HSE06+SOC run on interface of AlₓGa₁₋ₓN (x = 0.4375) with In₀.₂₅Al₀.₁₂₅Ga₀.₆₂₅N, pseudomorphic on GaN(0001) (remark: this method failed a lab check: barrier for holes) finished: VBO (Al₀.₄₃₇₅Ga₀.₅₆₂₅N − In₀.₂₅Al₀.₁₂₅Ga₀.₆₂₅N) = -0.511 eV
HSE06+SOC run on interface of GaN with InₓAl₁₋ₓN (x = 0.125), pseudomorphic on ZnO(0001) (remark: this method failed a lab check: barrier for holes) finished: VBO (GaN − In₀.₁₂₅Al₀.₈₇₅N) = 0.416 eV
a dielectric-dependent hybrid+SOC run on interface of PbGeO₃ with NaSbO₃, pseudomorphic on LaAlO₃(001) finished: VBO (PbGeO₃ − NaSbO₃) = 2.00 eV, theoretical band gap of PbGeO₃ = 0.870 eV, theoretical band gap of NaSbO₃ = 4.08 eV
a dielectric-dependent hybrid+SOC run on interface of PbTiO₃ with CaSnO₃, pseudomorphic on Sr₀.₅Pb₀.₅Hf₀.₅Ti₀.₅O₃(001) finished: VBO (PbTiO₃ − CaSnO₃) = 1.88 eV, theoretical band gap of PbTiO₃ = 2.34 eV, theoretical band gap of CaSnO₃ = 4.74 eV
a dielectric-dependent hybrid+SOC run on β-Al1.25In0.25Ga0.5O3/β-Al1.5Ga0.5O3 on β-Al0.5Ga1.5O3(010) (remark: this method failed a lab check: barrier for holes) finished: VBO (β-Al₁.₂₅In₀.₂₅Ga₀.₅O₃ − β-Al₁.₅Ga₀.₅O₃) = 0.00604 eV
HSE06+SOC run on interface of InₓGa₁₋ₓN (x = 0.1875) with AlN, pseudomorphic on Al₀.₁₈₇₅Ga₀.₈₁₂₅N(0001) (remark: this method failed a lab check: barrier for holes) finished: VBO (In₀.₁₈₇₅Ga₀.₈₁₂₅N − AlN) = 0.859 eV
a dielectric-dependent hybrid+SOC run on BaTiO3/AgNbO3 on Y0.5Bi0.5ScO3(001) finished: VBO (BaTiO₃ − AgNbO₃) = -0.561 eV, theoretical band gap of BaTiO₃ = 3.20 eV, theoretical band gap of AgNbO₃ = 2.25 eV
a dielectric-dependent hybrid+SOC run on interface of β-Al₀.₂₅In₀.₅Ga₁.₂₅O₃ with β-AlInₓGa₁₋ₓO₃ (x = 0.5), pseudomorphic on β-Al₀.₅In₀.₅GaO₃(2̄01) (remark: this method failed a lab check: barrier for holes) finished: VBO (β-Al₀.₂₅In₀.₅Ga₁.₂₅O₃ − β-AlIn₀.₅Ga₀.₅O₃) = 0.201 eV
HSE06+SOC run on interface of AlAs₁₋ₓPₓ (x = 0.375) with HgₓZn₁₋ₓS (x = 0.5), pseudomorphic on Ge(110) finished: VBO (AlAs₀.₆₂₅P₀.₃₇₅ − Hg₀.₅Zn₀.₅S) = 0.513 eV, theoretical band gap of AlAs₀.₆₂₅P₀.₃₇₅ = 1.99 eV, theoretical band gap of Hg₀.₅Zn₀.₅S = 1.57 eV
HSE06+SOC run on interface of Al₀.₇₅Ga₀.₂₅As₀.₃₇₅P₀.₆₂₅ with MgS, pseudomorphic on GaAs(110) finished: VBO (Al₀.₇₅Ga₀.₂₅As₀.₃₇₅P₀.₆₂₅ − MgS) = 2.25 eV, theoretical band gap of Al₀.₇₅Ga₀.₂₅As₀.₃₇₅P₀.₆₂₅ = 1.98 eV, theoretical band gap of MgS = 4.53 eV
a dielectric-dependent hybrid+SOC run on β-Al0.25Ga1.75O3/β-Al0.5In0.25Ga1.25O3 on β-Ga2O3(010) (remark: this method failed a lab check: barrier for holes) finished: VBO (β-Al₀.₂₅Ga₁.₇₅O₃ − β-Al₀.₅In₀.₂₅Ga₁.₂₅O₃) = -0.0689 eV
HSE06+SOC run on interface of InₓGa₁₋ₓN (x = 0.3125) with In₀.₀₆₂₅Al₀.₈₇₅Ga₀.₀₆₂₅N, pseudomorphic on ZnO(0001) (remark: this method failed a lab check: barrier for holes) finished: VBO (In₀.₃₁₂₅Ga₀.₆₈₇₅N − In₀.₀₆₂₅Al₀.₈₇₅Ga₀.₀₆₂₅N) = 0.716 eV
HSE06+SOC run on interface of AlₓGa₁₋ₓN (x = 0.125) with GaN, pseudomorphic on GaN(101̄0) (remark: this method failed a lab check: barrier for holes) finished: VBO (Al₀.₁₂₅Ga₀.₈₇₅N − GaN) = -0.0720 eV
HSE06+SOC run on interface of ZnₓCd₁₋ₓS (x = 0.5) with InₓAl₁₋ₓP (x = 0.375), pseudomorphic on GaAs(110) finished: VBO (Zn₀.₅Cd₀.₅S − In₀.₃₇₅Al₀.₆₂₅P) = -0.773 eV, theoretical band gap of Zn₀.₅Cd₀.₅S = 2.54 eV, theoretical band gap of In₀.₃₇₅Al₀.₆₂₅P = 2.19 eV
HSE06+SOC run on GaAs/Si0.125Ge0.875 on GaAs(110) finished: VBO (GaAs − Si₀.₁₂₅Ge₀.₈₇₅) = -0.502 eV, theoretical band gap of GaAs = 1.30 eV, theoretical band gap of Si₀.₁₂₅Ge₀.₈₇₅ = 0.764 eV
a dielectric-dependent hybrid+SOC run on interface of β-(InₓGa₁₋ₓ)₂O₃ (x = 0.125) with β-Al₀.₅In₀.₂₅Ga₁.₂₅O₃, pseudomorphic on β-Al₀.₅In₀.₂₅Ga₁.₂₅O₃(001) (remark: this method failed a lab check: barrier for holes) finished: VBO (β-In₀.₂₅Ga₁.₇₅O₃ − β-Al₀.₅In₀.₂₅Ga₁.₂₅O₃) = -0.0513 eV
a dielectric-dependent hybrid+SOC run on interface of PbGeO₃ with NaSbO₃, pseudomorphic on SrGeO₃(001) finished: VBO (PbGeO₃ − NaSbO₃) = 1.94 eV, theoretical band gap of PbGeO₃ = 0.864 eV, theoretical band gap of NaSbO₃ = 4.03 eV
HSE06+SOC run on interface of ZnS₁₋ₓTeₓ (x = 0.8125) with GaAs₁₋ₓSbₓ (x = 0.75), pseudomorphic on InP(110) finished: VBO (ZnS₀.₁₈₇₅Te₀.₈₁₂₅ − GaAs₀.₂₅Sb₀.₇₅) = -0.835 eV, theoretical band gap of ZnS₀.₁₈₇₅Te₀.₈₁₂₅ = 1.88 eV, theoretical band gap of GaAs₀.₂₅Sb₀.₇₅ = 0.669 eV
a dielectric-dependent hybrid+SOC run on interface of AgTaO₃ with NaTaO₃, pseudomorphic on LSAT(001) finished: VBO (AgTaO₃ − NaTaO₃) = 1.11 eV, theoretical band gap of AgTaO₃ = 3.07 eV, theoretical band gap of NaTaO₃ = 4.49 eV
HSE06+SOC run on interface of AlₓGa₁₋ₓN (x = 0.1875) with InₓAl₁₋ₓN (x = 0.0625), pseudomorphic on Al₀.₁₈₇₅Ga₀.₈₁₂₅N(0001) (remark: this method failed a lab check: barrier for holes) finished: VBO (Al₀.₁₈₇₅Ga₀.₈₁₂₅N − In₀.₀₆₂₅Al₀.₉₃₇₅N) = 0.458 eV
a dielectric-dependent hybrid+SOC run on NaSbO3/PbHf0.25Ge0.75O3 on NdGaO3(001) finished: VBO (NaSbO₃ − PbHf₀.₂₅Ge₀.₇₅O₃) = -1.68 eV, theoretical band gap of NaSbO₃ = 3.60 eV, theoretical band gap of PbHf₀.₂₅Ge₀.₇₅O₃ = 3.13 eV
a dielectric-dependent hybrid+SOC run on interface of PbTiO₃ with LaAlₓSc₁₋ₓO₃ (x = 0.5), pseudomorphic on Ca₀.₅Pb₀.₅Zr₀.₅Ge₀.₅O₃(001) finished: VBO (PbTiO₃ − LaAl₀.₅Sc₀.₅O₃) = 1.14 eV, theoretical band gap of PbTiO₃ = 2.46 eV, theoretical band gap of LaAl₀.₅Sc₀.₅O₃ = 6.38 eV
a dielectric-dependent hybrid+SOC run on interface of AgTaO₃ with NaSbO₃, pseudomorphic on LSAT(001) finished: VBO (AgTaO₃ − NaSbO₃) = 1.64 eV, theoretical band gap of AgTaO₃ = 3.07 eV, theoretical band gap of NaSbO₃ = 3.63 eV
a dielectric-dependent hybrid+SOC run on interface of β-Al₀.₂₅In₀.₅Ga₁.₂₅O₃ with β-AlₓIn₁₋ₓGaO₃ (x = 0.75), pseudomorphic on β-Al₀.₇₅In₀.₅Ga₀.₇₅O₃(2̄01) (remark: this method failed a lab check: barrier for holes) finished: VBO (β-Al₀.₂₅In₀.₅Ga₁.₂₅O₃ − β-Al₀.₇₅In₀.₂₅GaO₃) = 0.253 eV